DFT results

Zn2GaPN4 (I-4), +3% biaxial strain in the (001) plane, other dimensions held; DFT (LDA); E_strain: 24.65 meV atom⁻¹; mean in-plane stress σ_∥ (positive = tensile): 11.87 GPa
NbCu2 (I4/mmm); DFT-r2SCAN; cell volume per atom: 14 Å3/atom